DFT-r2SCAN run on Li2NbPO6 in R-3 finished: formation energy = -2.43 eV atom⁻¹
RPA@r²SCAN run on L11 AuCu finished: total energy with respect to the I41/amd structure = 67.86 meV atom⁻¹
mBEEF run on TaW3N4 in Amm2 (remark: doubtful: it includes the strain energy of another functional's geometry) finished: formation energy = -0.27 eV atom⁻¹
DFT-PBEsol run on La5Nb2O12 in C2/m finished: bulk modulus K = 143 GPa